DFT results

PBEsol predicts that MnIrGa<sub>2</sub> [No. 139] has a modulus of rigidity (G) of 61 GPa and a modulus of elasticity in tension of 165 GPa. r2SCAN gives Ti<sub>2</sub>NbAl [No. 63] a modulus of rigidity (G) of 62 GPa and a modulus of elasticity in tension of 161 GPa. r2SCAN+rVV10 gives Fe<sub>3</sub>PS<sub>6</sub> [No. 8] a modulus of rigidity (G) of 12 GPa and a modulus of elasticity in tension of 31 GPa. PBEsol gives Co<sub>3</sub>Al<sub>2</sub> [No. 139] a modulus of rigidity (G) of 103 GPa and a modulus of elasticity in tension of 261 GPa. r2SCAN+rVV10 predicts that ZnGaAlSe<sub>4</sub> [No. 82] has a modulus of rigidity (G) of 29 GPa and a modulus of elasticity in tension of 72 GPa. PBEsol gives Z-phase CrTaN [No. 129] a modulus of rigidity (G) of 187 GPa and a modulus of elasticity in tension of 471 GPa. r2SCAN gives NiPdCu [No. 107] a modulus of rigidity (G) of 60 GPa and a modulus of elasticity in tension of 160 GPa. r2SCAN+U gives Pb<sub>2</sub>ZrMoO<sub>6</sub> [No. 5] a modulus of rigidity (G) of 63 GPa and a modulus of elasticity in tension of 162 GPa.